Calculated properties

GaAs (F-43m, cubic), missing arsenic atom at the gallium-terminated core of the 90° Shockley partial, Burgers vector 1/6⟨112⟩, line along ⟨110⟩, glide plane (111), core structure: glide set, with the double-period reconstruction, one defect per 16.0 Å of line by HSE06 on r2SCAN geometries (remark: not checked against measurements; includes the potential of a charged line, which depends on the cell) => (+1/-1) transition level above the bulk valence band maximum for the defect at the dislocation core 1.00 eV